Simulation summary

We ran r2SCAN+rVV10 on a surface O atom (bonded to 2 Hf, and to C of the adsorbate; level with the adsorbate-free surface's top heavy atom) beside intact adsorbed hexafluoroacetylacetone (enol) on bare monoclinic HfO2(-111) (coverage 0.76 per nm²) (remark: at best metastable, as a reacted form is lower) and found that its shortest O–Hf bond length is 2.13 angstrom, its length of the longest oxygen–hafnium bond is 2.22 angstrom and its surface–adsorbate O–C bond length is 1.37 angstrom.